Computed values

crystal & symmetry & case & theory & remark & result \\
\hline
CaFePN & P4/nmm, no. 129 & (100)-oriented surface, t_film = 5.4 Å & r2SCAN meta-GGA & - & total magnetic moment per atom 0.33 μB per atom \\
tantalum iridium ruthenium silicide TaIr₂RuSi₂ & I4mm, no. 107 & - & MACE-MPA-0 (machine-learned potential) & - & average volume per atom 13.9 Å3/atom \\
V2W5 & - & (001) film, about 14 Å thick ({310} on the underlying cubic axes), with Mo for the outermost W & HSE06 hybrid DFT & - & vacuum work function 3.67 eV \\
magnesium copper oxide MgCu₂O₄ & Imma, no. 74 & neutral copper-site vacancy (4-fold site), 28-atom host supercell & r2SCAN meta-GGA & - & largest single-site spin moment (m_max) 0.702 μB \\
barium osmium rhodium oxide Ba₂OsRhO₆ & R3̄, no. 148 & - & r2SCAN meta-GGA & - & density 8.353 g/cc; avg. NN distance r_NN 2.134 Å; a 5.732 Å; unit cell dimension c 13.91 Å; average distance between Ba and its 9 nearest neighbours 2.800 Å \\
Au3Ag6In2 & C2/m & - & DFT (PBEsol) & - & lowest Γ-point phonon frequency excluding acoustic modes (imaginary reported as negative) 42.53 1/cm \\
intermetallic NbRhNi₄ & F4̄3m, no. 216 & - & DFT (PBEsol) & - & DOS within ~0.4 eV of E_F 1.183 states/eV per atom \\
hafnium zirconium nitride HfZr₂N & R3̄m, no. 166 & fluorine at the nitrogen position, sublattice concentration 1/7 & vdW-DF-cx & doubtful: it includes the strain energy of another functional's geometry & substitution energy E_sub 0.40 eV \\
ordered Sb₈Te₂.₅Se₀.₅ & P2/m, no. 10 & - & rev-vdW-DF2 & - & average volume per atom 31.4 Å3/atom \\
A15 V₃Sn & - & titanium at the tin position, 25% Ti doping & r2SCAN meta-GGA & - & a 4.915 Å; average of the 12 shortest interatomic distances from the doping site 2.680 Å; volumetric strain based on volume per atom -1.243 % \\
Pt3In4 & R-3m & neutral In-on-Pt antisite (next to 6 In and 2 Pt), 28-atom cell & r2SCAN meta-GGA & - & DOS within ~0.4 eV of E_F 0.394 states/eV per atom \\
intermetallic NbPtAu & Cmcm, no. 63 & - & SevenNet-l3i5 (machine-learned potential) & - & arithmetic mean of the Voigt and Reuss shear moduli 44.02 GPa; Hill-averaged Young's modulus 122.8 GPa; Hill-averaged Poisson ratio 0.396; longitudinal sound speed in the polycrystalline material 4.011 km s⁻¹; aggregate shear-wave velocity V_S 1.668 km s⁻¹; θ_D^el 218.6 K \\